Computed values

Within HSE06, monoclinic KCP in Cc is found to have a formation energy per atom of 0.55 eV/atom.
PtCu3 in Pm-3m (+2.4% biaxial strain in the (001) plane) was studied in AM05, where its V/N equals 12.4 Å^3/atom.
Within SevenNet-0 (machine-learned potential), rhombohedral In5NP4 in R3m ([0001] axis strained uniaxially by +3%) is found to have an elastic strain energy of 5.480 meV per atom and a longitudinal stress in uniaxial tension (+) or compression (−) of 2.412 GPa.
Within r2SCAN, hexagonal Ti4C2AsP in P-6m2 (at the lattice parameters of Ti4C2SbP) is found to have a ρ(300 K) of 80.3 μΩ-cm.
Within HSE06, tetragonal Pd3Pt in I4/mmm is found to have a density of electronic states g(E) within roughly 0.2 eV on either side of the Fermi level of 1.283 states/eV per atom and a mean Fermi velocity ⟨v_F⟩ of 3.463 10⁵ m/s.
monoclinic KInSTe in Cc was studied in r2SCAN, where its V/N equals 34.4 Å^3/atom.
Within LDA, hexagonal WNbS2Se2 in P-6m2 (at the lattice parameters of WVS2Se2) is found to have a density of electronic states g(E) within roughly 0.2 eV on either side of the Fermi level of 0.605 states/eV per atom.
Within r2SCAN, tetragonal Ti4RuCu3 in P4mm is found to have a density of electronic states g(E) within roughly 0.2 eV on either side of the Fermi level of 0.825 states/eV per atom.
Within PET-OMat-S (machine-learned potential), tetragonal NiCu2Si in I-4m2 is found to have an elastic modulus C44 of 76.69 GPa, a ν_VRH of 0.361, an aggregate compressional wave velocity V_P of 5.465 km/s, a polycrystalline transverse sound velocity of 2.546 km/s and a Debye characteristic temperature from elastic data of 378.6 K.
monoclinic AlGa3PAsSb2 in Pm was studied in LDA, where its formation energy per atom equals -0.21 eV/atom.
Within SevenNet-l3i5 (machine-learned potential), Ir2AuZn4 in Cmmm is found to have a formation energy per atom of -0.24 eV/atom.
Within HISS, trigonal V3MoS5Se3 in P3m1 is found to have a max. atomic spin moment m_s of 1.278 μB.
rhombohedral TaNbCuAl3 in R3m was studied in PBEsol, where its elastic modulus C44 equals 122.9 GPa, its ν_VRH equals 0.201, its aggregate compressional wave velocity V_P equals 6.523 km/s, its polycrystalline transverse sound velocity equals 3.990 km/s and its Debye characteristic temperature from elastic data equals 534.3 K.
Mg4TaNbN6 in Cm was studied in HSE06+BSE, where its exciton binding energy (lowest direct state) equals 0.401 eV and its refractive index at 589 nm including excitonic effects equals 2.486.
Within r2SCAN, orthorhombic Pt4AgTi5 in Pmmm is found to have a V/N of 15.5 Å^3/atom.
tetragonal Cs2BeO2 in I4/mmm was studied in HSEsol, where its theoretical min. direct gap equals 4.282 eV.